[HSE06 (relaxed in HSE06)] substitutional nitrogen impurity (N_O) in amorphous InGaZnO4 prepared by melt quenching at 3 K/ps, O site originally coordinated by two Ga (1.84, 1.86 Å) and one In (2.20 Å), Fermi level at the CBM, referenced to ½N2 and ½O2 (remark: a learned potential made the glass; not checked against measurements, and a related check on crystals missed; one site in one model; includes a lasting rearrangement of the glass): defect formation energy E^f[X^q] for q = +1 = 5.91 eV
[r2SCAN+rVV10] amorphous SiO2 with 4.1 OH per nm², band of the rock of CH3 bonded to N (mixed with the umbrella of CH3 bonded to Si; the highest in wavenumber of 4 such; one mode per cell) at the reacting site before the step O-H* + O-SiMe2(NMe2)* → (O)2SiMe2* + HNMe2 (earlier: SiMe2(NMe2)2 binds at O-H and loses NMe2 as HNMe2), 1.5 nm² cell (remark: such values missed their lab check in r2SCAN+rVV10; one small patch, and a learned potential made the glass): ω_harm = 1280 cm^-1
[rev-vdW-DF2//r2SCAN+rVV10] amorphous HfO2 with 6.7 OH/nm², reaction O-H* + Hf(NMe2)4 → O-Hf(NMe2)3* + HNMe2 (Hf(NMe2)4 = tetrakis(dimethylamido)hafnium) at a full inhibitor layer of methanesulfonic acid (bound by MeSO3H + OH* → CH3SO3* + H2O; 4.2 per nm²), less one molecule per cell,, 1.19 nm² surface unit cell (remark: not checked against measurements; one patch of a glass that a learned potential made; the reference layer relaxed to a lower form; the separated products may be too high): net reaction energy with reactants and products at infinite separation = -0.67 eV
[BEEF-vdW on rescaled rev-vdW-DF2 geometries] O in place of one Ru atom 2.3 Å below the stepped Ru(10-15) surface, O relaxes off the site (remark: the same calculation in rev-vdW-DF2 missed its lab check on pure metals; metastable, as the impurity lies over 1 eV lower away from the site): formation energy of substitutional O on the Ru site relative to H2O(g) − H2(g) and Ru(s) = 3.37 eV, energy change on moving the impurity to this site from an equivalent site 3.9 Å below the surface = -0.34 eV
[HSE06-D3(BJ)//r2SCAN+rVV10] β-Si3N4(0001) with 6.0 OH and 6.0 NH per nm², carrying the product of O-H* + Ru(tmm)(CO)3 → O-Ru(CO)3(tmm·H)*, reaction Ru(CO)3(tmm·H)* + H2 → RuH(CO)3(tmm·H)* + H* (with that H on an atom that held the fragment), 1.50 nm² surface unit cell (remark: not checked against measurements; the slab has a lower form): transition-state energy relative to the adsorbed state = 0.82 eV, transition-state energy referenced to the reactants at infinite separation = 0.73 eV, reaction energy with the products still adsorbed, referenced to the separated reactants = -0.04 eV
[r2SCAN on r2SCAN+rVV10 geometries] amorphous GeS2, one H2 molecule, at one cell's bottleneck, centred 2.47 Å from the nearest atom of the undisturbed glass, closest contact H to S 2.48 Å (remark: not checked against measurements; a learned potential made the glass): energy barrier for permeation from the gas phase to the highest saddle point on the most favourable path through the glass = 0.28 eV, overall diffusion barrier along the optimal minimum-energy path (MEP) through the glass, referenced to the lowest-energy site = 0.29 eV
[rev-vdW-DF2] surface reaction MoCl4(ads) + Zn(ads) → MoCl3(ads) + ZnCl(ads) on Mo(110) (remark: this method puts whole depositions too far uphill): energy of reaction with all species adsorbed separately = 0.86 eV
[rev-vdW-DF2] N(CH3)2-covered W(110), 1.14 nm² surface supercell (remark: a forced packing, past saturation): work function at an adsorbate density of 6.1 nm⁻² = 2.87 eV, average net Bader charge on each adsorbate at 6.1 nm^-2 = -0.56 e, work function at an adsorbate density of 7.0 nm⁻² = 2.72 eV, average net Bader charge on each adsorbate at 7.0 nm^-2 = -0.57 e
[LAK on r2SCAN geometries] amorphous In-Zn mixed oxide with a molar In-to-Zn ratio of 1:1, O atom (bonded to 2 In and 2 Zn; 3.31 Å from the defect) at an O vacancy holding one H (charge +1; as H on metal; the missing O was bonded to 2 In and 1 Zn; nearest metals Zn at 1.9 Å, In at 1.9 Å, In at 2.1 Å, Zn at 3.4 Å and Zn at 3.5 Å) (remark: such values missed their lab check; a learned potential made the glass): oxygen-17 quadrupolar coupling C_Q = -2.26 MHz
[r2SCAN on r2SCAN+rVV10 geometries] amorphous Al2O3 with 7.2 OH groups/nm², Si atom (bonded to 2 H and 2 Cl, and to O of the surface) of intact adsorbed SiH2Cl2, coverage = 0.90/nm2 (remark: one small patch, and a learned potential made the glass; the surface is metastable, as it has a lower form; a bond of the surface opens): net Bader charge of the silicon atom in the ground state = 2.81 e, Bader charge on Si in the core-hole state, including the charge of the hole = 2.11 e, Bader electrons gained by the adsorbate upon core-hole creation (overestimates the charge transfer) = 0.23